Simulation summary

* ordered Mg0.75Hg0.25S0.25Se0.75 in Amm2: HSE frequency of the highest optical mode at Γ in the computed cell 327.2 cm⁻¹
* In2CuLiSe4 in I-42m: LDA frequency of the highest optical mode at Γ in the computed cell 400.1 cm⁻¹
* ordered Si0.5Ge0.5S1.5Se0.5 in P1: rVV10 (remark: doubtful: it relaxed to a cell whose proportions differ from the given one's by over 8%) frequency of the highest optical mode at Γ in the computed cell 518.2 cm⁻¹, enthalpy of mixing ΔH_mix from the Cm end members Si2S3Se and Ge2S3Se 5.435 meV/atom
* ZrHf2SiO8 in I-4: r²SCAN frequency of the highest optical mode at Γ in the computed cell 853.2 cm⁻¹, enthalpy of mixing ΔH_mix from the I-42m end members Zr3SiO8 and Hf3SiO8 -0.060 meV/atom
* SnLi2N2 in P-3m1: GGA-PBEsol frequency of the highest optical mode at Γ in the computed cell 603.6 cm⁻¹
* La4Ba2SO7 in R3m: r²SCAN frequency of the highest optical mode at Γ in the computed cell 464.4 cm⁻¹
* Ag2Cs2Si3C in Pmm2: r²SCAN+D3(BJ) frequency of the highest optical mode at Γ in the computed cell 1209 cm⁻¹
* Al3As3Si3SeS2 in P31m: HSE06+D3 frequency of the highest optical mode at Γ in the computed cell 512.8 cm⁻¹, enthalpy of mixing ΔH_mix from the P3m1 end members AlAsSiS and AlAsSiSe -1.862 meV/atom
* stannite SnCoAg2S4, +1.6% (100) biaxial strain, out-of-plane dimension fixed: SevenNet-l3i5 (machine-learned potential) frequency of the highest optical mode at Γ in the computed cell 269.7 cm⁻¹, total energy per atom referenced to zero strain 3.818 meV/atom, average in-plane stress (σxx + σyy)/2 (tensile > 0) 1.627 GPa
* GaIrHfMg in F-43m: MACE-MPA-0+D3(BJ) (machine-learned potential) frequency of the highest optical mode at Γ in the computed cell 341.1 cm⁻¹
* aluminium(II) oxide in Imm2: GGA-PBEsol frequency of the highest optical mode at Γ in the computed cell 710.3 cm⁻¹
* NbSe2H in R3m: r²SCAN+D3(BJ) frequency of the highest optical mode at Γ in the computed cell 1270 cm⁻¹
* aluminium monoselenide in Fm-3m: MACE-MPA-0 (machine-learned potential) frequency of the highest optical mode at Γ in the computed cell 179.9 cm⁻¹
* CuYMgAs2 in Cm: r²SCAN frequency of the highest optical mode at Γ in the computed cell 320.9 cm⁻¹
* MnIr3 in P4/mmm, +1.5% biaxial strain in the (110) plane: PET-OMat-S (machine-learned potential) (remark: not the ground state) frequency of the highest optical mode at Γ in the computed cell 230.8 cm⁻¹, total energy per atom referenced to zero strain 10.64 meV/atom, average in-plane stress (σxx + σyy)/2 (tensile > 0) 8.011 GPa
* spinel magnesium indium selenide: GGA-PBEsol frequency of the highest optical mode at Γ in the computed cell 255.5 cm⁻¹
* L10 CoFe in P4/mmm: PET-OMat-S (machine-learned potential) frequency of the highest optical mode at Γ in the computed cell 292.1 cm⁻¹
* ordered RbSbS0.5TeSe0.5 in P1: r²SCAN frequency of the highest optical mode at Γ in the computed cell 333.0 cm⁻¹
* ordered InSi0.5Ge0.5S3 in Cm: LDA frequency of the highest optical mode at Γ in the computed cell 554.0 cm⁻¹, enthalpy of mixing ΔH_mix from the C2/m end members InGeS3 and InSiS3 2.137 meV/atom
* AlInS3 in Cc: GGA-PBEsol frequency of the highest optical mode at Γ in the computed cell 497.7 cm⁻¹, enthalpy of mixing ΔH_mix from the I41md end members In2S3 and Al2S3 -5.502 meV/atom
* ordered Mg0.5Cd0.5Se0.25S0.75 in Imm2: HSE frequency of the highest optical mode at Γ in the computed cell 278.7 cm⁻¹, enthalpy of mixing ΔH_mix from the I41/amd end members MgCdS2 and MgCdSe2 10.61 meV/atom
* ordered Al0.75Ga0.25N in P-43m: GGA-PBEsol frequency of the highest optical mode at Γ in the computed cell 702.6 cm⁻¹, enthalpy of mixing ΔH_mix from the F-43m end members AlN and GaN 0.700 meV/atom
* Bi4S4Br2ICl in Fmm2: HSE06+D3 frequency of the highest optical mode at Γ in the computed cell 289.7 cm⁻¹
* ordered SnS1.5Te0.5 in P-3m1: MACE-MPA-0+D3(BJ) (machine-learned potential) frequency of the highest optical mode at Γ in the computed cell 295.9 cm⁻¹
* K2SrO2 in C2/m: r²SCAN+D3(BJ) (remark: doubtful: it relaxed to a cell whose proportions differ from the given one's by over 8%) frequency of the highest optical mode at Γ in the computed cell 400.0 cm⁻¹
* molybdenum(IV) selenide in Pa-3: SevenNet-l3i5 (machine-learned potential) frequency of the highest optical mode at Γ in the computed cell 209.1 cm⁻¹
* VZn2O4 in Fd-3m: r²SCAN (remark: doubtful: the run may have ended in a false, metastable or unconverged electronic or spin state) frequency of the highest optical mode at Γ in the computed cell 738.5 cm⁻¹
* ordered In0.25Ga0.5Al0.25As0.25P0.75 in Cm: r²SCAN frequency of the highest optical mode at Γ in the computed cell 411.6 cm⁻¹, enthalpy of mixing ΔH_mix from the P-42m end members InGa2AlP4 and InGa2AlAs4 5.360 meV/atom
* In4NAs3 in Cm: GGA-PBEsol frequency of the highest optical mode at Γ in the computed cell 482.0 cm⁻¹
* In2CuAgSe3S in P1: r²SCAN frequency of the highest optical mode at Γ in the computed cell 297.0 cm⁻¹, enthalpy of mixing ΔH_mix from the I-4 end members AgCuIn2Se4 and AgCuIn2S4 1.429 meV/atom
* V3TiZr2O2 in Imm2: PET-OMat-S (machine-learned potential) frequency of the highest optical mode at Γ in the computed cell 475.1 cm⁻¹
* ordered PbSnS1.5Te0.5 in Pmmm: GGA-PBEsol frequency of the highest optical mode at Γ in the computed cell 221.2 cm⁻¹